Simulation summary

r²SCAN predicts that ordered K0.5Li0.5NbO3 (R3, no. 146) has a density ρ of 4.338 g cm⁻³, an average nearest-neighbor distance of 1.977 Å, an a-axis length of 5.565 Å, a lattice parameter c of 14.04 Å and an avg. distance from Nb to its 6 NNs of 2.012 Å.
PBE predicts that GdSc2InO6 (P-3m1, no. 164) has a density ρ of 6.119 g cm⁻³, an average nearest-neighbor distance of 2.187 Å, an a-axis length of 3.502 Å, a lattice parameter c of 23.40 Å, an avg. distance from Gd to its 7 NNs of 2.376 Å and an avg. distance from In to its 7 NNs of 2.327 Å.
PBE predicts that ordered Mg0.5Zn0.5Si0.5Ge0.5O3 (R3, no. 146) has a density ρ of 4.915 g cm⁻³, an average nearest-neighbor distance of 1.864 Å, an a-axis length of 4.910 Å, a lattice parameter c of 13.90 Å, an avg. distance from Ge to its 6 NNs of 1.925 Å and an avg. distance from Si to its 6 NNs of 1.820 Å.
PBEsol gives ordered In0.5Ga0.5S (Pmn21, no. 31) a density ρ of 4.839 g cm⁻³, an average nearest-neighbor distance of 2.382 Å, an a-axis length of 3.770 Å, a length of lattice vector b of 4.466 Å, a lattice parameter c of 10.14 Å and an avg. distance from In to its 4 NNs of 2.571 Å.
PBE gives HfZrSiGeO8 (I-4) a density ρ of 6.682 g cm⁻³, an average nearest-neighbor distance of 1.799 Å, an a-axis length of 4.832 Å, a lattice parameter c of 10.61 Å, an avg. distance from Ge to its 4 NNs of 1.786 Å and an avg. distance from Si to its 4 NNs of 1.675 Å.
PBE gives Ta4SiC3 (Pm-3m) a density ρ of 12.90 g cm⁻³, an average nearest-neighbor distance of 2.332 Å, an avg. distance from C to its 6 NNs of 2.332 Å and an avg. distance from Si to its 6 NNs of 2.332 Å.
PBE predicts that Ga8PN7 (Fm-3m) has a density ρ of 6.628 g cm⁻³, an average nearest-neighbor distance of 2.172 Å, an a-axis length of 8.829 Å, an avg. distance from N to its 6 NNs of 2.195 Å and an avg. distance from P to its 6 NNs of 2.300 Å.
PBE predicts that TiSn2O6 (C222, no. 21) has a density ρ of 3.142 g cm⁻³, an average nearest-neighbor distance of 1.876 Å, an a-axis length of 6.007 Å, a length of lattice vector b of 10.28 Å, a lattice parameter c of 6.528 Å and an avg. distance from Ti to its 4 NNs of 1.813 Å.
PBEsol predicts that ordered Ba0.5Sr0.5TiO3 (Fm-3m, no. 225) has a density ρ of 5.646 g cm⁻³, an average nearest-neighbor distance of 2.135 Å, an a-axis length of 7.885 Å, an avg. distance from Sr to its 12 NNs of 2.788 Å and an avg. distance from Ba to its 12 NNs of 2.788 Å.
r²SCAN predicts that B4Al4P6SbAs (Imm2, no. 44) has a density ρ of 3.258 g cm⁻³, an average nearest-neighbor distance of 2.147 Å, an a-axis length of 7.110 Å, a length of lattice vector b of 7.185 Å, a lattice parameter c of 10.65 Å and an avg. distance from As to its 4 NNs of 2.255 Å.
LDA gives In2Ga2ScAlN6 (P1) a density ρ of 5.768 g cm⁻³, an average nearest-neighbor distance of 1.955 Å, an a-axis length of 5.306 Å, a length of lattice vector b of 5.728 Å, a lattice parameter c of 5.739 Å and an avg. distance from Al to its 4 NNs of 1.896 Å.
PBE gives ScBiO2Se (Cmcm) a density ρ of 6.956 g cm⁻³, an average nearest-neighbor distance of 2.347 Å, an a-axis length of 5.408 Å, a length of lattice vector b of 12.03 Å, a lattice parameter c of 5.354 Å and an avg. distance from Bi to its 4 NNs of 2.366 Å.
PBEsol predicts that ordered Al0.4In0.4Ga0.2P0.6As0.4 (Pm, no. 6) has a density ρ of 4.260 g cm⁻³, an average nearest-neighbor distance of 2.433 Å, an a-axis length of 6.974 Å, a length of lattice vector b of 4.043 Å, a lattice parameter c of 16.64 Å and an angle β between the conventional lattice vectors a and c of 97.90 deg.
PBE predicts that Ti2GeO6 (C2, no. 5) has a density ρ of 2.677 g cm⁻³, an average nearest-neighbor distance of 1.784 Å, an a-axis length of 9.508 Å, a length of lattice vector b of 5.660 Å, a lattice parameter c of 6.096 Å and an angle β between the conventional lattice vectors a and c of 91.46 deg.
PBE gives ordered Mg0.5Zn0.5Te (P-4m2, no. 115) a density ρ of 4.479 g cm⁻³, an average nearest-neighbor distance of 2.724 Å, an avg. distance from Mg to its 4 NNs of 2.801 Å and an avg. distance from Zn to its 4 NNs of 2.698 Å.
PBE gives K3SO2 (P3, no. 143) a density ρ of 2.164 g cm⁻³, an average nearest-neighbor distance of 2.177 Å, an a-axis length of 7.746 Å, a lattice parameter c of 5.355 Å, a mean shortest distance from S to any other atom of 1.702 Å and a mean shortest distance from O to any other atom of 1.625 Å.
r²SCAN gives Al3Ga3As4Sb2 (Cm) a density ρ of 4.649 g cm⁻³, an average nearest-neighbor distance of 2.488 Å, an a-axis length of 7.144 Å, a length of lattice vector b of 12.37 Å, a lattice parameter c of 7.143 Å and an angle β between the conventional lattice vectors a and c of 109.5 deg.
PBE predicts that NaAgTaSbO6 (R3, no. 146) has a density ρ of 7.205 g cm⁻³, an average nearest-neighbor distance of 2.081 Å, an avg. distance from Ag to its 3 NNs of 2.413 Å and an avg. distance from Na to its 3 NNs of 2.400 Å.
r²SCAN predicts that ScGaO3 (R3c, no. 161) has a density ρ of 5.097 g cm⁻³, an average nearest-neighbor distance of 1.957 Å, an a-axis length of 5.168 Å, a lattice parameter c of 13.75 Å and an avg. distance from Ga to its 6 NNs of 2.017 Å.
PBE predicts that SrPbRuFeO6 (F-43m, no. 216) has a density ρ of 7.274 g cm⁻³, an average nearest-neighbor distance of 2.136 Å, an a-axis length of 7.938 Å, an avg. distance from Sr to its 12 NNs of 2.807 Å and an avg. distance from Pb to its 12 NNs of 2.807 Å.
PBE predicts that ScInSiGeO7 (P1, no. 1) has a density ρ of 4.456 g cm⁻³, an average nearest-neighbor distance of 1.769 Å, an a-axis length of 4.872 Å, a length of lattice vector b of 5.505 Å, a lattice parameter c of 5.509 Å and an avg. distance from Si to its 4 NNs of 1.650 Å.
PBEsol predicts that ordered Al0.25In0.75As0.25Sb0.75 (Amm2, no. 38) has a density ρ of 5.350 g cm⁻³, an average nearest-neighbor distance of 2.688 Å, an a-axis length of 4.454 Å, a length of lattice vector b of 8.961 Å, a lattice parameter c of 12.62 Å and an avg. distance from Al to its 4 NNs of 2.652 Å.
PBE predicts that Sc4O3Se2S (C2) has a density ρ of 4.088 g cm⁻³, an average nearest-neighbor distance of 2.270 Å, an a-axis length of 10.20 Å, a length of lattice vector b of 5.978 Å, a lattice parameter c of 6.475 Å and an angle β between the conventional lattice vectors a and c of 120.7 deg.
PBE predicts that ordered Sn1.5Si0.5GeC (Cmm2, no. 35) has a density ρ of 5.634 g cm⁻³, an average nearest-neighbor distance of 2.182 Å, an a-axis length of 6.933 Å, a length of lattice vector b of 8.155 Å, a lattice parameter c of 5.771 Å and an avg. distance from Ge to its 4 NNs of 2.624 Å.